DFT results

| compound | symmetry | system | theory | remark | result |
|---|---|---|---|---|---|
| C2I4 | P21/c | at 2 GPa | r²SCAN+D3(BJ) | - | theoretical band gap E$_{g}$ 2.4 eV |
| Fe$_{3}$Ni$_{7}$ | C2/m | (001)-plane biaxial strain: +4.5% | r²SCAN+rVV10 | - | density of states N(E) averaged over approximately E$_{F}$ ± 0.2 eV 0.573 states/eV per atom; spin polarisation in the vicinity of the Fermi level -52.63 %; largest local magnetic moment (spin contribution) 3.257 μB |
| LaLi$_{3}$Al$_{2}$ | P6/mmm | uniaxially strained by -0.5% along [11-20] | r²SCAN | doubtful: the cells may differ in a second way, such as a distortion that only some of them made, so their differences needn't come from the stated change | density of states N(E) averaged over approximately E$_{F}$ ± 0.2 eV 0.777 states/eV per atom |
| CuZn$_{2}$P$_{2}$O$_{8}$ | P-1 | (100)-plane biaxial strain: -1.2% | HSE06 | - | maximum first-shell bond length around oxygen 1.553 Å; out-of-plane strain ε$_{⊥}$ for the (100) orientation 0.786 % |